Simulation summary

We ran rev-vdW-DF2 on the reaction Ru(cymene)* + O* → Ru* + cyclo[C(CH(CH3)2)CHCHC(CH3)(O)CHCH]* on Ru(10-11) (cymene: p-cymene) (remark: this method missed its lab check; the saddle is only one stage's, and another may be higher; DFT didn't follow the whole path) and found that its energy barrier measured from the isolated adsorbed reactants is 2.40 eV.